First-principles data

* first-formed intermediate in the aqueous reaction of HF with the SiO2 model cluster SiF3-OSi(OH)3 that cleaves the silicon–oxygen bond, 3 further explicit waters, etchant at 1 mol/L, associative path; at this point: adduct: ωB97M-V/SMD//B3LYP-D4 WBI of the Si–O bond to the leaving group 0.67, IAO charge on the central Si atom 2.06 e, intrinsic atomic orbital (IAO) charge of the departing oxygen -1.03 e
* second transition state in the aqueous cleavage of the Si-O bond of Si(OH)3-OSO2OH (a cluster model of SiO2 in sulfuric acid) by water (helped by H3PO4), 3 further explicit waters, etchant at 1 mol/L, associative path; at this point: Si-O breaks and H transfer: ωB97M-V/SMD//B3LYP-D4 WBI of the Si–O bond to the leaving group 0.40, IAO charge on the central Si atom 1.89 e, intrinsic atomic orbital (IAO) charge of the departing oxygen -0.94 e
* fourth transition state in the aqueous cleavage of the Si-O bond of SiF3-OSi(OH)3 (a cluster model of SiO2) by HF2⁻, 3 further explicit waters, etchant at 1 mol/L, associative path; at this point: Si-O breaks: ωB97M-V/SMD//B3LYP-D4 WBI of the Si–O bond to the leaving group 0.03, IAO charge on the central Si atom 2.09 e, intrinsic atomic orbital (IAO) charge of the departing oxygen -0.93 e
* the first transition state in the aqueous cleavage of the Si-O bond of Si(OH)3-OSi(OH)3 (a cluster model of SiO2) by water (helped by F⁻), 3 further explicit waters, etchant at 1 mol/L, associative path; at this point: Si-O forms and H transfer: ωB97M-V/SMD//B3LYP-D4 WBI of the Si–O bond to the leaving group 0.65, IAO charge on the central Si atom 1.87 e, intrinsic atomic orbital (IAO) charge of the departing oxygen -1.04 e, Si-O Wiberg bond order (forming bond) 0.47